B3LYP-D4/C-PCM gives the third transition state in the aqueous cleavage of the Ge-O bond of GeF3-OSi(OH)3 (a cluster model of a silicate of Ge) by water (3 further explicit waters, in pure water, associative path; at this point: 2 H transfers) a distance between the central Ge and the leaving O of 1.964 Å and a magnitude of the imaginary frequency ν‡ of 578 cm-1.

RPBE//rev-vdW-DF2 predicts that TiI4(ads) → TiI3(ads) + I(ads) on Al-terminated Al3Ti(110), CH3CH(CH2)CH3-precovered at 3.6 nm⁻² (surface cell area 1.4 nm²) (remark: it binds differently on the clean surface) has a ΔE_TS relative to the clean surface (gas-phase reference for both) of 2.66 eV.

r2SCAN ΔSCF gives a Hf atom (bonded to 6 O at 2.05 to 2.42 Å and 1 N at 2.10 Å; bonded to the added N; 3.0 Å into the amorphous HfO2 from the electrode's outer plane) at N on O's site (1.3 Å outside the electrode's outer plane) in a stack of W(110)/amorphous HfO2/W(110) with an excess of 6.2 O atoms nm⁻² (remark: atoms' shifts narrowly missed their lab check; one small model of the interface; the stack has a lower, rebuilt form; a final state screened by an electron from the metal, up to 1 eV under the poorly screened one; the oxide's binding energies are probably too high) a ΔE_B(Hf 4f) relative to HfF4 vapor (solid referred to the Fermi level, vapor to the vacuum level) of -9.11 eV.

PBEsol at r2SCAN's lattice predicts that a vacancy–P defect pair (V(O)–P(Si)) in tetragonal HfSiO4 (I41/amd) (C1 geometry, q = -3) has a P–O bond length at the defect of 1.708 Å.

r2SCAN gives F on O's site next to interstitial H in α-SnO (P4/nmm) (charge 0, C2 but nearly C2v symmetry, atom: the defect's F, with 2 Sn and 1 H as neighbours) a largest eigenvalue of the on-site force-constant matrix (all other atoms held fixed) of 11.0 eV/Å², a middle eigenvalue of the on-site force-constant matrix with all other atoms held fixed of 2.86 eV/Å² and a smallest eigenvalue of the on-site force-constant matrix with all other atoms held fixed of 1.42 eV/Å².

finite-field PBEsol predicts that those unreacted O-H bonds that were held in place (4 per cell) around the step O-H* + SiPh(OMe)3 → O-SiPh(OMe)2* + MeOH on amorphous SiO2 with a surface OH density of 4.1 nm⁻² (cell area 1.5 nm²) (remark: not checked against measurements; one small patch, and a learned potential made the glass; the product may have lower forms; each bond is taken as a local mode) has an integrated molar absorption coefficient summed over their IR stretching bands (after the step, field normal to the surface) of 46 km/mol.

r2SCAN on HSE06 geometries predicts that a vacancy–Hf defect pair (V(O)–Hf(Ge)) in hexagonal GeO2 (charge +1, spin 1/2, about C1 symmetry, nucleus: Hf with 5 O at 1.88 to 2.40 Å, part of the defect, 4.49 Å from the atom with the most spin) (remark: this charge is never the stable one; the isotropic part lacks core polarization) has a ¹⁷⁷Hf isotropic hyperfine parameter a_iso of 0.43 MHz and a dipolar ¹⁷⁷Hf hyperfine coupling constant T (A∥ = a_iso + 2T) of 0.01 MHz.

r2SCAN+rVV10 gives a supported Pt_2 cluster on 1L PtSe2 (1T polytype) (most stable horizontal arrangement) a closest Pt···Pt contact within the cluster of 2.64 Å, a nearest-neighbour distance to surface Se of 2.34 Å, a net Bader charge of the cluster of -0.23 e, a cluster-projected net spin moment, Hirshfeld scheme of 0.0 Bohr magnetons and an E_adh (vs. isolated cluster at its as-adsorbed geometry, positive if bound) of 4.09 eV.

r2SCAN gives a Zn atom (bonded to 4 O; 3.59 Å from the defect) at an O vacancy holding one H (charge -1; as H on metal; the missing O was bonded to 1 Ga and 2 Zn; nearest metals Ga at 1.8 Å, Zn at 1.9 Å, Zn at 2.5 Å, Ga at 2.9 Å and Zn at 3.4 Å) in a-InGaZnO (In:Ga:Zn = 1:3:6) (remark: not checked against measurements; a learned potential made the glass; it may ionize in a larger cell; metals trap two of the electrons, and in HSE06 such forms are almost never as stable as charge +1; without the cell's charged background, about 0.2 eV higher per unit of positive charge; with the core hole its sign may differ) a Zn 1s BE shift (initial state only) vs. mean Zn BE of the defect-free film of 0.27 eV and an initial-state Zn 1s core-level shift (CLS) from the same atom's binding energy in the pristine structure of -0.08 eV.

rev-vdW-DF2 gives surface-bound atomic phosphorus on molybdenum (111) (P at 1.9 at./nm², strongest binding site) a max. host atom displacement of 0.20 Å and a host-lattice distortion energy E_dist of 0.26 eV.

r2SCAN+rVV10 predicts that the reaction Ba* + 2 F* + 2 PMe3(g) → Ba vacancy + BaF2(PMe3)2(g) at a top Ba atom (originally bonded to 7 F) on (111) facet of BaF2 (1.48 nm² surface cell) (remark: not checked against measurements) has a net reaction energy per atom removed of 4.78 eV.

RPBE gives F diffusion along the Ir(111)/Ta-terminated WC-type TaN(0001) coincidence interface (near-coincidence 16:13 cell, rotated through 13.9°, TaN layer under 2.7% and 2.7% in-plane strain) (remark: the same calculation in r2SCAN missed its lab check; an idealized interface; metastable, as the host can rebuild around the defect) an activation energy for migration of the F–vacancy pair on Ir sites along [-101] of 2.62 eV and an activation energy for migration of the F–vacancy pair on Ir sites along [1-21] of 2.62 eV.

PBEsol ΔSCF on r2SCAN+rVV10 geometries predicts that an O atom (in Cl3HMoO; bonded to H and Mo, and to Hf of the surface) of the adsorbed product of the step O-MoCl4* + H2O → O-MoCl3(OH)* + HCl (earlier: MoCl5 binds at O-H and loses Cl as HCl) on hydroxylated monoclinic HfO2(-111) surface (2.3 terminal OH/nm², 2.3 bridging OH/nm²) (θ = 0.76 nm⁻²) (remark: its lab check passed, but had no case like this; the product may have lower forms) has an O 1s BE (vs. E_vac of the adsorbate-free surface, one-point calibration to experiment) of 536.87 eV and an O 1s chemical shift referenced to the substrate's own O 1s line of 1.52 eV.

LAK with a full core hole on r2SCAN geometries gives an O atom (neighbours Zn at 1.83 Å (which has 3 O), In at 2.15 Å (6 O), In at 2.20 Å (6 O)) in a-InGaZnO4 (low density, 4.75 g/cc) (sample 8, generated by quenching, no defect introduced, smeared by 1 eV, energy axis anchored to the peak position measured for ZnO) (remark: not checked against measurements; a learned potential made the glass) a X-ray absorption cross-section σ at O K-edge peak 1 of 3 of 0.87 Mb, an O K-edge XAS peak cross-section (peak 2 of 3) of 0.73 Mb and an O K-edge XANES intensity at the top of peak 3 of 3 (as a cross section) of 0.46 Mb.

r2SCAN with HSE06 band edges predicts that a Cr interstitial (Cr(i)) in cubic ZnS (remark: a lower state may be missing; such peaks were too low in GaN) has an emission peak energy for radiative electron capture in charge state +2 of 1.57 eV.

ωB97M-V//ωB97X-D3(BJ) gives the gas-phase dissociative ionization e⁻ + Ru(vtms)(CO)4 → Ru(vtms)(CO)3⁺ + CO + 2 e⁻ (vtms: vinyltrimethylsilane) (remark: not checked against measurements; far from the other functionals) a thermochemical threshold at 0 K of 7.99 eV.

r2SCAN gives an O atom (neighbours Ga at 1.83 Å (which has 4 O), Ga at 1.88 Å (4 O), In at 2.18 Å (6 O); 2.45 Å from the defect) at interstitial H (charge -1; as H on metal; nearest metals Ga at 1.5 Å, Ga at 2.6 Å, Ga at 2.9 Å, In at 2.9 Å and Ga at 3.0 Å) in amorphous oxide of In and Ga in the atomic ratio 1:1 (remark: not checked against measurements; a learned potential made the glass; usually not the lowest form at this charge; includes a lasting rearrangement of the glass; without the cell's charged background, about 0.2 eV higher per unit of positive charge; with the core hole its sign may differ) an O 1s BE shift (initial state only) vs. mean O BE of the defect-free film of -0.54 eV and an initial-state O 1s core-level shift (CLS) from the same atom's binding energy in the pristine structure of -0.74 eV.

LAK on r2SCAN geometries gives 3C-SiC (space group F-43m) doped with 1.5×10²¹ cm⁻³ Tl occupying 3.12% of the Si sites (periodically doped with neutral impurities, r2SCAN cell parameters from before doping, excluding SOC) (remark: not checked against measurements; its carriers are neither clearly free nor bound; the valence band edge is ill-defined) a calculated centre of gravity of the majority-spin impurity band in the band gap above the top of the valence band of 0.11 eV, a calculated bottom of the majority-spin impurity band in the band gap, measured from the valence band maximum of -0.02 eV, a calculated upper limit of the majority-spin band of impurity gap states above the valence-band maximum (VBM) of 0.25 eV, an in-gap impurity band filling (majority spin) of 100 %, a Tl contribution to the majority-spin impurity band in the band gap of 13 % and a fraction of the majority-spin in-gap impurity band localized on the nearest neighbors of Tl of 31 %.

ωB97M-V/C-PCM//B3LYP-D4 predicts that the Ti-N bond-breaking reaction in wet etching of an oxidized titanium nitride surface (modeled as the cluster Ti(OH)3-NHTi(OH)3) by aqueous OH⁻ (with 3 extra water molecules treated explicitly, 1 mol L⁻¹ etchant, via hydrolysis) (remark: this method missed its lab check; the metal has fewer neighbors than in many solids, so may react far more easily than its film; the metal may hold too few waters; ωB97M-V's barriers on metals are below measured ones; forms with a further bridge, which can be much lower, were left out) has an overall free-energy barrier ΔG‡ (25 °C, largest climb from the reactants or any earlier minimum) of 10.4 kJ/mol and a log10(k_Eyring/s⁻¹) per bond at 25 °C with 1 mol/L etchant of 11.0.

RPBE//rev-vdW-DF2 gives H transfer to the surface (SiH2I2* → SiHI2* + H*) on the Si-terminated TaSi2(10-12) slab with a preadsorbed I layer of 6.5 atoms nm⁻² (surface cell area 1.53 nm²) (remark: the surface itself rearranges; the layer rearranges into a higher form than its reference, and a lower one may exist; the barrier may be far too high, as the path may not begin at the reactant's lowest pose; the search may have missed a lower arrangement of the layer; a lower path, on which other bonds change too, may exist) a reverse barrier height, E_b,rev, from products at infinite separation on the surface of 1.60 eV.

DD-RSH-CAM gives Cu on Pb's site in galena (PbS) (Fm-3m) (remark: this method missed its lab check) an upper limit of the stable charge-state range of 0.00 e and a lowest stable charge state q of -1 e.

PBEsol (partly with r2SCAN force constants) + T-matrix and Boltzmann transport gives a Li interstitial (Li(i)) in cassiterite (SnO2) (direction-averaged, defect charge +1, carrier-phonon scattering not included) (remark: the same calculation in r2SCAN missed its lab check on dopants that give free carriers; the defect's scattering is probably a little low) a defect density threshold for 10% suppression of κ_ph at T = 300 K of 6.3e+19 per cm³.

r2SCAN+rVV10//rev-vdW-DF2 gives the reaction 5 MoO2Br2(g) + 8 SiHCl3(g) + 18 H2(g) → Mo5Si3(s) + 5 SiBr2(g) + 24 HCl(g) + 10 H2O(g) (remark: this method missed its lab check, putting depositions too far uphill) a ΔE_elec of reaction of 19.06 eV, a ΔG at 200 °C with each gas at 1 bar of 14.03 eV, a ΔG at 300 °C with each gas at 1 bar of 12.67 eV and a ΔG at 400 °C with each gas at 1 bar of 11.36 eV.

r2SCAN predicts that GaSb (F-43m) (in shear on (001) along [100], other stresses relaxed) has a shear-induced dilatation at 1.4% shear strain of 0.0 %, a shear-induced dilatation at 3.5% shear strain of 0.1 %, a shear-induced dilatation at 7% shear strain of 0.1 %, a shear-induced dilatation at 10.5% shear strain of 0.3 %, a shear-induced dilatation at 14% shear strain of 0.4 % and a shear-induced dilatation at 17.5% shear strain of 0.6 %.